Simulation summary

r2SCAN predicts that K<sub>3</sub>SbSe<sub>3</sub> (R3m, no. 160) has a crystallographic density D<sub>x</sub> of 3.344 g/cm^3, a mean nearest-neighbour (NN) spacing of 2.876 Å, a lattice constant a of 11.08 Å, a lattice parameter c of 6.669 Å and an average distance from the Se site to its first coordination shell of 2.562 Å. LDA predicts that TaTiGeSi<sub>3</sub> (C2, no. 5) has a formation energy per atom of -0.56 eV/atom. r2SCAN gives CaScTeSe (R3m) a crystallographic density D<sub>x</sub> of 4.742 g/cm^3, a mean nearest-neighbour (NN) spacing of 2.868 Å, a lattice constant a of 4.124 Å, a lattice parameter c of 20.80 Å and a mean distance d<sub>avg</sub> of the 6 nearest atoms from the Sc site of 2.876 Å. PBEsol predicts that ordered Sr<sub>0.5</sub>Ca<sub>0.5</sub>HfN<sub>2</sub> (P4mm, no. 99) has a hole effective mass (harmonic mean over directions) of 0.552 m0.